Simulation summary

- trigonal HfZrSiN3 [P3m1]: DFT-PBE formation energy -1.0 eV/atom
- trigonal ordered W0.5Mo0.5STe [P3m1]: DFT (LDA) (remark: doubtful: it includes the strain energy of another functional's geometry) formation energy -0.5 eV/atom
- TaSbSe5 [Cmcm]: DFT-PBEsol formation energy 0.1 eV/atom
- hexagonal Cd4As2Se [P-6m2]: rVV10 (remark: doubtful: it includes the strain energy of another functional's geometry) formation energy -0.1 eV/atom
- monoclinic ordered Ga0.5Al0.5BN2 [Pm]: PET-OMat-S (machine-learned potential) formation energy -0.7 eV/atom
- Cr3AlB4 [Pmmm]: PET-OMat-S (machine-learned potential) formation energy -0.4 eV/atom
- ZnGeAs2 [R3m]: SevenNet-l3i5 (machine-learned potential) formation energy -0.1 eV/atom; vs measured: ZnGeAs2 (I-42d): formation enthalpy = -73.2 kJ/mol
- rhombohedral Au2In3Sb [R3m]: PET-OMAD-S (machine-learned potential) formation energy -0.2 eV/atom
- Au3In4Sn [P4mm]: PET-OMat-S (machine-learned potential) (remark: doubtful: it includes the strain energy of another functional's geometry) formation energy -0.1 eV/atom
- spinel CdY2Se4 [Fd-3m]: WC (remark: doubtful: it includes the strain energy of another functional's geometry) formation energy -1.6 eV/atom
- monoclinic NiV2O3F6 [Cc]: PBE+U formation energy -2.5 eV/atom
- orthorhombic Ba2BiTaO6 [Amm2], space group Cm before optimization: DFT-PBEsol formation energy -2.5 eV/atom
- tetragonal BaLaAlO4 [I4mm]: DFT-PBE formation energy -3.0 eV/atom
- Cd2Cl3Br [P3m1]: PET-MAD-S 1.6+D3(BJ) (machine-learned potential) formation energy -1.4 eV/atom
- orthorhombic ScPb2BiO6 [Amm2]: DFT-r2SCAN formation energy -1.8 eV/atom
- Y2CrSbO7 [Imma]: PBE+U formation energy -3.1 eV/atom
- monoclinic Y3AlO6 [Cm]: PW91 (remark: doubtful: it includes the strain energy of another functional's geometry) formation energy -3.4 eV/atom
- ZrSSe, sheet: DFT-PBE formation energy -1.5 eV/atom
- CdCl2-type nickel(IV) oxide, initialized in the C2/m phase: vdW-DF2 formation energy -0.9 eV/atom
- Al2B3Sb5 [R3m]: DFT (LDA) (remark: doubtful: it includes the strain energy of another functional's geometry) formation energy 0.3 eV/atom
- trigonal ordered Mg0.125Hg0.25Zn0.625Te [P3m1]: PET-MAD-S 1.6 (machine-learned potential) formation energy -0.5 eV/atom
- tetragonal Cu6MnO4 [P42/nmc]: PBE+U formation energy -0.7 eV/atom
- GaAlS3 [R-3]: MACE-MPA-0 (machine-learned potential) formation energy -0.7 eV/atom
- tetragonal In4PbTe3 [I4/mcm]: WC (remark: doubtful: it includes the strain energy of another functional's geometry) formation energy -0.2 eV/atom